Calculated properties

At the GGA-PBEsol level, Mo4SSe5Te2 in #156 (15% unlike-species pairs, P3m1 ordering) (remark: doubtful: it includes the strain energy of another functional's geometry) shows an E − E(P3m1 order, 12% unlike pairs) of 3.440 meV per atom.
According to PET-OMat-S (machine-learned potential), WMoN2 in P63/mmc has an E − E(P3m1 order, 12% unlike pairs) of -45.21 meV per atom.
According to PBE+D3(BJ), In4TeSeS2 in #156 (0% unlike-species pairs, P3m1 ordering) has an E − E(P3m1 order, 12% unlike pairs) of -0.848 meV per atom.